Computed values

Task: estimate the DFT-PBEsol result for zinc hexafluorotitanate (space group C2/m) (remark: doubtful).
Answer: m$_h$* (harmonic average over directions) 1.263 m_0

Q: What does AM05 give for Cd$_2$SnSSe$_2$ (space group P3m1)?
A: The m$_h$* (harmonic average over directions) is 0.561 m_0.

Task: estimate the MS0 result for K$_2$OsO$_2$Br$_3$Cl (space group Fmm2) (remark: doubtful).
Answer: m$_h$* (harmonic average over directions) 2.244 m_0

Task: estimate the r2SCAN+SOC result for AuCuSc$_2$Te$_4$ (space group I$\bar{4}$2m).
Answer: m$_h$* (harmonic average over directions) 0.831 m_0